Simulation summary

We ran LDA on titanium (Ti) [Im-3m] and found that its density of states within about 0.2 eV of the Fermi level is 2.124 states/eV per atom and its mean Fermi velocity is 3.149 10⁵ m/s.
When hcp magnesium is calculated with PBE, the density of states within about 0.2 eV of the Fermi level is 0.434 states/eV per atom, the Drude plasma energy (mean over directions) is 7.785 eV, the Drude plasma energy (in the basal plane) is 7.605 eV, the Drude plasma energy (along c) is 8.132 eV, the resistivity times mean free path, ρλ (mean over directions) is 9.343 10⁻¹⁶ Ω m² and the resistivity times mean free path, ρλ (in the basal plane) is 9.627 10⁻¹⁶ Ω m².
We ran LDA on TaWCrP3 [P3m1] and found that its density of states within about 0.2 eV of the Fermi level is 0.568 states/eV per atom.
When purple plague (AuAl2) [Fm-3m] (on the lattice of AuGa2) is calculated with PBEsol, the density of states within about 0.2 eV of the Fermi level is 0.307 states/eV per atom and the mean Fermi velocity is 11.02 10⁵ m/s.
We ran LAK on RhPtCu6 [P-6m2] and found that its density of states within about 0.2 eV of the Fermi level is 0.496 states/eV per atom.
When AlB2-type scandium diboride (-1.5% uniaxial strain along [1-100]) is calculated with r2SCAN, the density of states within about 0.2 eV of the Fermi level is 0.283 states/eV per atom, the mean Fermi velocity is 6.335 10⁵ m/s, the energy relative to the unstrained cell is 3.779 meV/atom and the uniaxial stress, positive in tension is -7.816 GPa.
We ran PBE on TaV4N5 [P-6m2] (remark: doubtful) and found that its density of states within about 0.2 eV of the Fermi level is 0.133 states/eV per atom.
We ran r2SCAN on LaIr5 [P6/mmm] and found that its density of states within about 0.2 eV of the Fermi level is 1.248 states/eV per atom.
We ran PBE on Cu2MnGaSe4 [I-4] (+0.8% biaxial strain in the (001) plane) and found that its density of states within about 0.2 eV of the Fermi level is 0.350 states/eV per atom, its spin polarisation near the Fermi level is 99.16 %, its largest spin moment on one atom is 3.938 μB, its energy relative to the unstrained cell is 0.513 meV/atom and its mean in-plane stress, positive in tension is 0.446 GPa.
We ran AM05 on barium stannate (BaSnO3) [Pm-3m] (on the lattice of BaPbO3) (remark: doubtful) and found that its density of states within about 0.2 eV of the Fermi level is 0.074 states/eV per atom.
We ran GFN1-xTB (tight binding) on TaSi4C2Ge3 [R3m] and found that its density of states within about 0.2 eV of the Fermi level is 0.404 states/eV per atom.
When ordered Sn0.5Si1.5GeC [P3m1] is calculated with rev-vdW-DF2, the density of states within about 0.2 eV of the Fermi level is 0.187 states/eV per atom.
When ordered Hf0.5Zr0.5N [P4/mmm] is calculated with AM05, the density of states within about 0.2 eV of the Fermi level is 0.307 states/eV per atom and the mean Fermi velocity is 10.14 10⁵ m/s.
When In2Al2N3Sb [P3m1] (at 2 GPa) is calculated with r2SCAN+D3(BJ), the density of states within about 0.2 eV of the Fermi level is 0.127 states/eV per atom.
We ran AM05 on ordered Zr0.5Ti0.5Ge [Amm2] (+1.5% uniaxial strain along [100], other dimensions held) and found that its density of states within about 0.2 eV of the Fermi level is 0.497 states/eV per atom.
We ran revPBE on SrAg2Al2 [I4/mmm] and found that its density of states within about 0.2 eV of the Fermi level is 0.463 states/eV per atom.
We ran LDA on B32 LiGa and found that its density of states within about 0.2 eV of the Fermi level is 0.184 states/eV per atom and its mean Fermi velocity is 5.541 10⁵ m/s.
When TiNbN2 [P4/mmm] (+1.6% uniaxial strain along [001]) is calculated with SCAN (remark: doubtful: the k-mesh, or the interpolation on it, may be too coarse), the density of states within about 0.2 eV of the Fermi level is 0.468 states/eV per atom and the mean Fermi velocity is 7.591 10⁵ m/s.
We ran PBEsol on a sheet of VFeBr6 (+0.8% biaxial strain in its plane) (remark: not the ground state) and found that its density of states within about 0.2 eV of the Fermi level is 1.475 states/eV per atom, its spin polarisation near the Fermi level is 14.03 %, its largest spin moment on one atom is 3.581 μB, its energy relative to the unstrained cell is 0.451 meV/atom and its mean in-plane stress, positive in tension is 0.252 N/m.
When FeMoAs2 [Pmn2_1] (-4.5% biaxial strain in the (100) plane) is calculated with PBEsol, the density of states within about 0.2 eV of the Fermi level is 0.632 states/eV per atom, the spin polarisation near the Fermi level is -56.36 % and the largest spin moment on one atom is 1.770 μB.
We ran r2SCAN on MnCoPt3Pd3 [P-4m2] and found that its density of states within about 0.2 eV of the Fermi level is 0.742 states/eV per atom, its spin polarisation near the Fermi level is -9.41 % and its largest spin moment on one atom is 4.089 μB.
When Sr2SbTaO6 [P4/mmm] (at 8 GPa) is calculated with PBE (remark: doubtful: the k-mesh, or the interpolation on it, may be too coarse), the density of states within about 0.2 eV of the Fermi level is 0.188 states/eV per atom.
We ran PBEsol on PdIrGe [P6_3/mmc] (at 8 GPa) and found that its density of states within about 0.2 eV of the Fermi level is 0.508 states/eV per atom.
When Pt3Pd3GeSi2 [Amm2] (-2.4% biaxial strain in the (001) plane) is calculated with revPBE, the density of states within about 0.2 eV of the Fermi level is 0.201 states/eV per atom.